Q: What does r2SCAN+rVV10 give for LiMgGeO₂(BO₃) (Pbam)?
A: The D_calc is 4.09 g/cm³ and the E_coh is 5.61 eV/atom.

Q: What does r2SCAN give for La₂AlP₃ (Pnma)?
A: The formation energy is -1.4 eV/atom.

Task: estimate the r2SCAN result for a (111)-oriented Ti₄CuGa₁₁ surface (I4/mmm).
Answer: E_vac − E_F 4.4 eV

Task: estimate the HSE06 result for CaHg₃O₂ (C2/m).
Answer: theoretical E_g (direct) 1.63 eV

Task: estimate the r2SCAN result for LuFe₂P₂ (I4/mmm).
Answer: shear modulus of elasticity 131 GPa and modulus of elasticity in tension 316 GPa

Task: estimate the r2SCAN+rVV10 result for CsC6 (R-3m).
Answer: cell volume per atom 13 Å^3/atom

Task: estimate the HSE06 result for YIr₂O₆ (P3̄1m).
Answer: theoretical E_gap 0.8 eV

Task: estimate the r2SCAN+rVV10 result for CdPd₂Te₆ (R3̄).
Answer: cell volume per atom 26 Å^3/atom

Q: What does r2SCAN give for Cs₂Rb₂BaSrTh₂O₈ (C2/m)?
A: The formation energy is -2.8 eV/atom.

Task: estimate the r2SCAN result for a neutral Sr monovacancy (V_Sr) in SrY₂Ge₄O₁₂ (P4/nbm).
Answer: vacancy-induced Δμ_tot 2 μB

Task: estimate the r2SCAN+rVV10 result for CsSn₇Se₁₄ (R3̄).
Answer: bulk modulus B_0 16 GPa

Q: What does HSE06 give for CuSbS (Pnma)?
A: The theoretical E_g (direct) is 0.65 eV and the theoretical band gap with SOC is 0.58 eV.